Calculated properties

PBEsol+D3(BJ) predicts that Be$_4$CdZn$_3$Se$_8$ (space group P3m1, no. 156) has a CBM effective mass of 0.15 mₑ.
r2SCAN+D3(BJ) predicts that Sn3PtS6Se2 (space group P3m1) has a CBM effective mass of 0.53 mₑ.
DFT (r2SCAN) predicts that La2ZnPtO6 (space group R-3) has a CBM effective mass of 1.20 mₑ.
LDA (VWN) gives YAuOSe (space group Cmme, no. 67) a CBM effective mass of 0.79 mₑ.
r2SCAN+SOC predicts that In5GaP5As (space group P3m1) has a CBM effective mass of 0.08 mₑ.
vdW-DF-cx predicts that Mg$_3$STe$_2$ (space group P$\bar{3}$m1, no. 164) has a CBM effective mass of 0.26 mₑ.
DFT-LDA gives GaNbO4 (space group P2/c) a CBM effective mass of 0.99 mₑ.
hybrid DFT (HSE06) predicts that SrLuAgS3 (space group Cmcm) has a CBM effective mass of 0.60 mₑ.
hybrid DFT (HSE06) predicts that Ag$_2$ZnHfTe$_4$ (space group I$\bar{4}$, no. 82) has a CBM effective mass of 0.46 mₑ.
DFT (PBEsol) predicts that Ca$_4$AsPF$_2$ (space group Pmm2, no. 25) has a CBM effective mass of 0.28 mₑ.
HSE06+D3(BJ) gives Ge$_2$S$_3$Se (space group Cm, no. 8) a CBM effective mass of 0.55 mₑ.
hybrid DFT (HSE06) predicts that CaAl$_2$TiO$_6$ (space group R$\bar{3}$, no. 148) has a CBM effective mass of 2.39 mₑ.